Q: What does MACE-MPA-0 (machine-learned potential) give for Gd2Bi2S3O3 in Cm (remark: doubtful: the cell and its end members may not have kept one structure)?
A: The formation energy referenced to the Cm phases of GdBiO₃ and GdBiS₃ is -44.19 meV/atom.